First-principles data

According to DSH+SOC, rhombohedral ordered CdS0.25Se0.25Te0.5 (R3m) ((0001) in-plane biaxial strain of +0.5%) has a theoretical minimum direct band gap of 0.927 eV.